Computed values

amorphous SiO2 with 4.1 OH per nm², F atom (in a molecule with no bond to the surface; bonded to Cl; accepting an H bond from O; one of 2 alike) of intact adsorbed ClF3, coverage 0.69 per nm² by r2SCAN+rVV10 (remark: one small patch, and a learned potential made the glass; the surface is metastable, as it has a lower form) → bond length F-Cl 1.80 Å, hydrogen-bond length from H to its acceptor (accepted from O) 1.77 Å, height above the adsorbate-free surface's top heavy atom -1.1 Å
clean ($\bar{1}$11) face of ZrO$_{2}$ in the monoclinic phase, F atom (in ClF; bonded to Cl, and to Zr of the surface) of reacted ClF3 (split into ClF (on O and Zr) and 2 × F (on Zr)), areal coverage of 0.75 per square nanometer by r2SCAN+rVV10 (remark: other products may be lower) → bond length F-Cl 1.73 Å, bond length F-Zr (to the surface) 2.54 Å, height above the adsorbate-free surface's top heavy atom 1.3 Å